First-principles data

hexagonal ordered W0.25Mo0.75Se2 in P-6m2 by HSE06+D3(BJ) => calculated band gap Eg 1.12 eV